Simulation summary

Calculations on Sr2Ca2SbBiSe (space group I4mm) with r2SCAN yield a m_e* of 0.29 m_e.
With PBEsol, we obtain for LuAgS2 (space group I41md) a m_e* of 0.24 m_e.
Calculations on C4H7I2NS2 (space group Cc) (at 10 GPa) with mBJ yield a m_e* of 3.68 m_e.
With HSE06, we obtain for 2H-MoTe2 (space group P63/mmc) a m_e* of 0.48 m_e.
Calculations on NaSrHgBi (space group F-43m) with PBEsol yield a m_e* of 0.17 m_e.
With TASK, we obtain for MgBe3Se4 (space group P-43m) (-3% biaxial strain in the (001) plane) a m_e* of 0.40 m_e.
With r2SCAN, we obtain for Ge6SnSi3C6 (space group Pm) a m_e* of 0.32 m_e.
Calculations on InGa3P4 (space group P-4m2) (on the lattice of InAl3P4) with LDA (remark: doubtful) yield a m_e* of 0.09 m_e.